Computed values

We ran PBEsol on fluorine replacing oxygen in rutile GeO2 (defect charge of +1) and found that its shortest F–Ge distance around F (×2) is 2.03 angstrom, its F–Ge stretching force constant for the 2 nearest Ge neighbors is 1.3 eV/Å², its separation between fluorine and its 3rd closest neighbouring germanium atom is 2.08 angstrom, its k_stretch(F–Ge) for the 3rd nearest Ge is -0.5 eV/Å², its d(F–O) to the closest O atom is 2.42 angstrom and its bond-stretching force constant k between F and its nearest O neighbor is 5.2 eV/Å².